DFT results

crystal  symmetry  system  functional  remark  result
tetragonal TmBi2O4Cl  P4/mmm, #123  V_Bi^0, cell size N_atoms = 32  GGA-PBEsol  -  average DOS within approximately ±0.4 eV of the Fermi level 0.773 states/eV per atom; spin polarisation in the vicinity of the Fermi level -69.62 %; M_tot per cell 10.87 Bohr magnetons; maximum atom-resolved spin moment 1.946 Bohr magnetons
tetragonal Ag2CuSbSe4  I-42m, #121  (100) facet, 5.7 Å thick layer  BEEF-vdW  doubtful: it includes the strain energy of another functional's geometry  surface energy per unit area 0.37 J m-2
tetragonal WRhNi6  I4/mmm, #139  -  HISS  -  average DOS within approximately ±0.2 eV of the Fermi level 0.337 states/eV per atom; spin polarisation in the vicinity of the Fermi level -3.86 %; maximum atom-resolved spin moment 1.002 Bohr magnetons
U3As4  I-43d  Hf substituting for U, 1 in 12  PBEsol+D3(BJ)  doubtful: it includes the strain energy of another functional's geometry  substitutional energy -0.73 eV